[vdW-DF-C09] α-LiSiNO, under uniaxial strain of -1.2% in the [010] direction: volume per atom = 9.9 Å³/atom
[DFT (PBE)] tetragonal CuInH2O2 (P-4m2): volume per atom = 11.3 Å³/atom